Simulation summary

DFT (LDA) predicts that orthorhombic ordered Sc0.6In0.4N (space group Immm) has an E_form of -1.4 eV/atom.

DFT (r2SCAN) gives orthorhombic YSc2In2N5 (yttrium scandium indium nitride) (space group Amm2) an E_form of -1.2 eV/atom.

PET-MAD-S 1.6 (machine-learned potential) gives GaB3N2P2 (space group Amm2) an E_form of -0.1 eV/atom.

DFT (PBEsol) predicts that trigonal SnPtTe4 (tin platinum telluride) (space group P-3m1) (remark: doubtful: it includes the strain energy of another functional's geometry) has an E_form of -0.2 eV/atom.

SevenNet-l3i5 (machine-learned potential) gives Ca2ZrHfO6 (space group P4/mmm) an E_form of -3.2 eV/atom.

r2SCAN+rVV10 predicts that cubic Ba2SnPbO6 (barium tin lead oxide) (space group Fm-3m) (remark: doubtful: it includes the strain energy of another functional's geometry) has an E_form of -2.3 eV/atom.

WC predicts that monoclinic TaNb2P3 (tantalum niobium phosphide) (space group C2/m) (remark: doubtful: it includes the strain energy of another functional's geometry) has an E_form of -0.7 eV/atom.

DFT (r2SCAN) gives Pb4S3Se (space group C2/m) an E_form of -0.7 eV/atom.

MACE-MPA-0+D3(BJ) (machine-learned potential) predicts that monoclinic Si2CO6 (space group C2) has an E_form of -2.3 eV/atom.

SevenNet-0 (machine-learned potential) gives Sn2PbSi2 (space group R3m) an E_form of 0.3 eV/atom.

DFT (LDA) predicts that CdSn2GeO4 (space group Cm) (remark: doubtful: it includes the strain energy of another functional's geometry) has an E_form of -1.3 eV/atom.

DFT (r2SCAN) predicts that orthorhombic WNb2VO8 (tungsten niobium vanadium oxide) (space group Pmmm) (remark: doubtful: it includes the strain energy of another functional's geometry) has an E_form of -2.5 eV/atom.

revPBE predicts that antiperovskite Sc3AlC (space group Pm-3m) has an E_form of -0.6 eV/atom.

DFT (PBEsol) gives tetragonal Pb2CoMgO4 (lead cobalt magnesium oxide) (space group P4/mmm) an E_form of -1.1 eV/atom.

PBE+D3 gives orthorhombic Cu3SbP2Cl2 (space group Fmm2) an E_form of -0.1 eV/atom.

DFT (PBEsol) predicts that rhombohedral Pb2Cd2SnSe5 (lead cadmium tin selenide) (space group R3m) has an E_form of -0.5 eV/atom.

PET-OMat-S (machine-learned potential) gives tetragonal PbSi2N4 (space group I-42d) an E_form of -0.3 eV/atom.

PET-OMat-S (machine-learned potential) predicts that LiMgPdHg (space group F-43m) has an E_form of -0.5 eV/atom.

r2SCAN+D3(BJ) gives trigonal Ga2NP (space group P3m1) an E_form of -0.1 eV/atom.

DFT (PBEsol) gives tetragonal SrAl2PbO6 (strontium aluminum lead oxide) (space group I-42m) an E_form of -2.4 eV/atom.

MACE-MPA-0 (machine-learned potential) predicts that InGa3As3Sb (space group Amm2) has an E_form of -0.3 eV/atom.

MACE-MPA-0 (machine-learned potential) gives orthorhombic MgCu2O3 (magnesium copper oxide) (space group Cmc2_1) an E_form of -1.2 eV/atom.

DFT (PBE) gives orthorhombic Sn2ZrTiO6 (tin zirconium titanium oxide) (space group Pmm2) (remark: doubtful: it includes the strain energy of another functional's geometry) an E_form of -2.3 eV/atom.

DFT (PBE) predicts that monoclinic RuCoSi2 (ruthenium cobalt silicide) (space group P2_1) has an E_form of -0.6 eV/atom.